The Ga(Si)-O(i) associate in 4H-CSi (4H polytype, charge 0, spin 1/2, on the quasi-cubic site of Si, about Cs symmetry, nucleus: C with 3 Si at 1.86 to 1.88 Å and 1 Ga at 1.96 Å, 3.11 Å from the atom with the most spin) was studied in hybrid DFT (HSE06), where its principal ¹³C hyperfine value (smallest in size) equals 23.2 MHz, its principal ¹³C hyperfine value (middle in size) equals 23.4 MHz, its principal ¹³C hyperfine value (largest in size) equals 38.0 MHz and its core-polarization part of the isotropic ¹³C hyperfine coupling equals -4.79 MHz.

The Ge(C)-C(i) associate in cubic diamond (C) (charge -1, spin 1/2, about Cs symmetry, nucleus: C with 4 C at 1.50 to 1.56 Å, 2.17 Å from the atom with the most spin, mean of 2 alike) was studied in hybrid DFT (HSE06), where its principal ¹³C hyperfine value (smallest in size) equals 39.6 MHz, its principal ¹³C hyperfine value (middle in size) equals 40.3 MHz, its principal ¹³C hyperfine value (largest in size) equals 51.1 MHz and its core-polarization part of the isotropic ¹³C hyperfine coupling equals -2.33 MHz.